Crystal; System; Theory; Remark; Result
oxidation of the Si–Ge bond in the SiGe cluster model SiH(GeH3)(SiH3)-GeH3 by H2O2 in aqueous solution; explicit solvation by 3 extra waters, 1 molar etchant, oxidation in more than one elementary step; r2SCAN-D4/SMD//B3LYP-D4; "this method missed its lab check; ωB97M-V's barriers for Ge and SiGe are far above those from measured etch rates"; "effective activation Gibbs energy at 25 °C (maximum rise above the lowest preceding minimum, reactants included) 97.2 kJ mol⁻¹; log10 of the reaction rate per bond in 1/s from the Eyring equation at 25 °C with 1 M etchant -4.2"
the aqueous cleavage of the B-F bond of [B(OH)2F-F]⁻ by water (helped by HF); 3 further explicit waters, etchant at 1 mol/L, dissociative path; ωB97M-V/C-PCM//B3LYP-D4; this method missed its lab check; "effective activation Gibbs energy at 25 °C (maximum rise above the lowest preceding minimum, reactants included) 62.0 kJ mol⁻¹; log10 of the reaction rate per bond in 1/s from the Eyring equation at 25 °C with 1 M etchant 1.9"
aqueous reaction in which a water molecule cleaves the Si-O bond of SiF3-OB(OH)2 (model cluster for borosilicate glass); associative mechanism, in pure water, 3 extra water molecules treated explicitly; LC-ωPBE-D3(BJ)/SMD//B3LYP-D4; this method missed its lab check; "effective activation Gibbs energy at 25 °C (maximum rise above the lowest preceding minimum, reactants included) 30.9 kJ mol⁻¹; common logarithm of the transition-state theory (TST) rate per bond per second in pure water at 25 °C 7.4"
the aqueous oxidation of the Si-Si bond of SiH(OH)2-SiH3 (a cluster model of silicon) by H2O2; 3 further explicit waters, etchant at 1 mol/L, multistep oxidation; r2SCAN-D4/SMD//B3LYP-D4; this method missed its lab check; "effective activation Gibbs energy at 25 °C (maximum rise above the lowest preceding minimum, reactants included) 53.8 kJ mol⁻¹; log10 of the reaction rate per bond in 1/s from the Eyring equation at 25 °C with 1 M etchant 3.4"
aqueous reaction Si(NH2)(OH)2-N(SiH3)2 + F⁻ (Si–N cleavage, SiN_x cluster model); 1 M etchant, 3 more waters treated explicitly, associative channel; ωB97M-V/C-PCM//B3LYP-D4; "this method missed its lab check; ωB97M-V's Si-N barriers are far below those from measured etch rates"; "effective activation Gibbs energy at 25 °C (maximum rise above the lowest preceding minimum, reactants included) 75.4 kJ mol⁻¹; log10 of the reaction rate per bond in 1/s from the Eyring equation at 25 °C with 1 M etchant -0.4"
H3O⁺-mediated Si–N hydrolysis in the SiN_x cluster model Si(NHSiH3)(OH)2-NHSiH3 in aqueous acid; plus 3 explicit H2O, etchant conc. 1 M, proceeding associatively on a path other than the lowest found; PBE0-D3(BJ)/SMD//B3LYP-D4; "this method missed its lab check; ωB97M-V's Si-N barriers are far below those from measured etch rates"; effective activation Gibbs energy at 25 °C (maximum rise above the lowest preceding minimum, reactants included) 48.6 kJ mol⁻¹
the aqueous cleavage of the Si-As bond of SiH2(OH)-AsH2 (a cluster model of arsenic-doped silicon) by F⁻; 3 further explicit waters, etchant at 1 mol/L, associative path; PBE0-D3(BJ)/SMD//B3LYP-D4; this method missed its lab check; "effective activation Gibbs energy at 25 °C (maximum rise above the lowest preceding minimum, reactants included) 48.5 kJ mol⁻¹; log10 of the reaction rate per bond in 1/s from the Eyring equation at 25 °C with 1 M etchant 4.3"
oxidative attack of aqueous HO2⁻ on the Si–H bond of SiF3-H; explicit solvation by 3 extra waters, 1 molar etchant, oxidation in more than one elementary step; ωB97M-V/C-PCM//B3LYP-D4; "this method missed its lab check; probably too high, as this functional overestimates saddles with a long O-O bond"; "ΔG‡(25 °C, largest rise from reactants or any earlier minimum, incl. off-path) 88.5 kJ mol⁻¹; log10 of the reaction rate per bond in 1/s from the Eyring equation at 25 °C with 1 M etchant -2.7"
aqueous cleavage of the Zn-O bond of Zn(OH)(H2O)2-OZn(OH)(H2O)2 (a cluster model of an oxide of In, Ga, Zn or Sn, such as IGZO or ITO) by oxalic acid; 3 additional explicit water molecules, 1 M etchant, pathway in which the metal first binds the incoming group; ωB97M-V/C-PCM//B3LYP-D4; "this method missed its lab check; the metal has fewer neighbors than in many solids, so may react far more easily than its film; the metal may hold too few waters; ωB97M-V's barriers on metals are below measured ones; forms with a further bridge, which can be much lower, were left out"; "effective activation Gibbs energy at 25 °C (maximum rise above the lowest preceding minimum, reactants included) 25.2 kJ mol⁻¹; log10 of the reaction rate per bond in 1/s from the Eyring equation at 25 °C with 1 M etchant 8.4"
the aqueous cleavage of the Si-C bond of Si(OH)3-C(SiH3)3 (a cluster model of SiC or SiCO) by HF; 3 further explicit waters, etchant at 1 mol/L, associative path; LC-ωPBE-D3(BJ)/SMD//B3LYP-D4; "this method missed its lab check; rough, as its top isn't a saddle"; "effective activation Gibbs energy at 25 °C (maximum rise above the lowest preceding minimum, reactants included) 122.1 kJ mol⁻¹; log10 of the reaction rate per bond in 1/s from the Eyring equation at 25 °C with 1 M etchant -8.6"
aqueous oxidation of the Si-H bond of SiH(SiH3)2-H (a cluster model of silicon) by H2O2 with NH3; 3 further explicit waters, etchant at 1 mol/L, its parts already together, an alternative to the lowest path found, one-step oxidation; PBE0-D3(BJ)/SMD//B3LYP-D4; this method missed its lab check; effective activation Gibbs energy at 25 °C (maximum rise above the lowest preceding minimum, reactants included) 98.3 kJ mol⁻¹
silicon–carbon bond cleavage by HF under aqueous conditions for SiC or SiCO modeled as the cluster Si(OH)3-CH2SiH3; 1 further explicit water, etchant at 1 mol/L, an alternative to the lowest path found, direct path with no adduct; LC-ωPBE-D3(BJ)/SMD//B3LYP-D4; this method missed its lab check; effective activation Gibbs energy at 25 °C (maximum rise above the lowest preceding minimum, reactants included) 181.4 kJ mol⁻¹